## Zn3Hg3S2Se4 (space group P3m1), neutral S vacancy defect (next to 4 Hg), 48-atom cell, from the pure elements
r²SCAN+D3(BJ)-ATM results
formation energy: 1.29 eV

## geikielite (TiMgO3)
rev-vdW-DF2 results
theoretical width of the largest electronic gap close to EF: 3.677 eV
theoretical ε(lowest unoccupied) − ε(highest occupied): 3.677 eV
experiment: band gap 3.7 eV (298 K)